Simulation summary

a P-3m1 hexagonal La2O3 (0001) film, free-standing, 6 cation layers (orientation referred to a 3.9 × 3.9 × 6.1 Å cell, 2×2 in-plane repeat, clean slab, 2 Sr replacing La and 1 O vacancy per 53 Å² lateral cell, dopants at the surface cation layer) was studied in r2SCAN+rVV10 (remark: not checked against measurements), where its solution energy (taking up rock-salt SrO and giving off hexagonal La2O3) equals 0.487 eV per Sr and its change in the vacuum level difference across the slab relative to the undoped slab (surface closer to the dopants minus surface farther away) equals -0.24 eV. Within r2SCAN+rVV10, an unsupported 6-cation-layer ZrO2 (-111) slab cleaved from the monoclinic P21/c phase (adsorbate 2 H2O on each face, 1 Sr on Zr site(s) and 1 O vacancy per 44 Å² surface cell, dopants in the second cation layer from a face) (remark: not checked against measurements) is found to have an E_sol (from rock-salt SrO, releasing m-ZrO2) of 1.303 eV per Sr. Within LDA on r2SCAN+rVV10 geometries, free-standing rs-MgO(100) (bulk space group Fm-3m, thickness of 7 cation layers) (3×3 cell with bare faces: 1 Sr substituted for Mg, 79 Å² cell, dopant layer = outermost cation layer) (remark: not checked against measurements) is found to have a solution energy (taking up rock-salt SrO and giving off rock-salt MgO) of 0.008 eV per Sr and a change in the vacuum level difference across the slab relative to the undoped slab (surface closer to the dopants minus surface farther away) of -1.00 eV.